Q: What does r2SCAN + SOC give for p-type transport in Cd₂SnSiAs₄ (space group I-4, tetragonal) (remark: The undoped crystal's own electrons and holes change the coefficient by 10 μV/K or more up to 10¹⁸ per cm³ at 600 K and up to 10¹⁹ at 900 K, and the second set's often at heavier doping and lower temperature too. Those values hang on the gap, and on giving electrons and holes the same relaxation time. r2SCAN usually makes a gap too narrow. HSE06 gives these bands a gap of 0.89 eV)?
A: The Seebeck coefficient at 600 K (doping 1e+18 per cm³) is 576 μV/K, the Seebeck coefficient at 600 K (doping 1e+19 per cm³) is 398 μV/K, the Seebeck coefficient at 600 K (doping 1e+20 per cm³) is 219 μV/K and the Seebeck coefficient at 600 K (doping 1e+21 per cm³) is 91 μV/K.

Q: What does HSE06 + SOC give for p-type transport in Li₂ZrTeO₆ (space group R3, rhombohedral)?
A: The Seebeck coefficient at 600 K (doping 1e+18 per cm³) is 850 μV/K, the Seebeck coefficient at 600 K (doping 1e+19 per cm³) is 652 μV/K, the Seebeck coefficient at 600 K (doping 1e+20 per cm³) is 454 μV/K and the Seebeck coefficient at 600 K (doping 1e+21 per cm³) is 258 μV/K.

Task: estimate the HSE06 + SOC result for n-type carriers in aluminium niobate (space group Pbcn, orthorhombic).
Answer: Seebeck coefficient at 600 K (doping 1e+18 per cm³) -695 μV/K, Seebeck coefficient at 600 K (doping 1e+19 per cm³) -497 μV/K, Seebeck coefficient at 600 K (doping 1e+20 per cm³) -301 μV/K and Seebeck coefficient at 600 K (doping 1e+21 per cm³) -122 μV/K

Q: What does r2SCAN + SOC give for p-type transport in B1 cesium hydride?
A: The Seebeck coefficient at 600 K (doping 1e+18 per cm³) is 670 μV/K, the Seebeck coefficient at 600 K (doping 1e+19 per cm³) is 472 μV/K, the Seebeck coefficient at 600 K (doping 1e+20 per cm³) is 278 μV/K and the Seebeck coefficient at 600 K (doping 1e+21 per cm³) is 114 μV/K.

Q: What does HSE06 + SOC give for p-type transport in vanadyl arsenate (space group Pnma, orthorhombic)?
A: The Seebeck coefficient at 600 K (doping 1e+18 per cm³) is 781 μV/K, the Seebeck coefficient at 600 K (doping 1e+19 per cm³) is 582 μV/K, the Seebeck coefficient at 600 K (doping 1e+20 per cm³) is 384 μV/K and the Seebeck coefficient at 600 K (doping 1e+21 per cm³) is 188 μV/K.

Task: estimate the HSE06 + SOC result for electrons in Hg3BeS4 (space group I-42m).
Answer: Seebeck coefficient at 600 K (doping 1e+18 per cm³) -338 μV/K, Seebeck coefficient at 600 K (doping 1e+19 per cm³) -158 μV/K and Seebeck coefficient at 600 K (doping 1e+20 per cm³) -50 μV/K

Q: What does r2SCAN + SOC give for p-type transport in Sr₂ZrGeO₆ (space group Fm-3m, cubic)?
A: The Seebeck coefficient at 600 K (doping 1e+18 per cm³) is 804 μV/K, the Seebeck coefficient at 600 K (doping 1e+19 per cm³) is 606 μV/K, the Seebeck coefficient at 600 K (doping 1e+20 per cm³) is 408 μV/K and the Seebeck coefficient at 600 K (doping 1e+21 per cm³) is 214 μV/K.

Q: What does r2SCAN + SOC give for p-type transport in TeSeO₄ (space group Cc, monoclinic)?
A: The Seebeck coefficient at 600 K (doping 1e+18 per cm³) is 759 μV/K, the Seebeck coefficient at 600 K (doping 1e+19 per cm³) is 560 μV/K, the Seebeck coefficient at 600 K (doping 1e+20 per cm³) is 362 μV/K and the Seebeck coefficient at 600 K (doping 1e+21 per cm³) is 166 μV/K.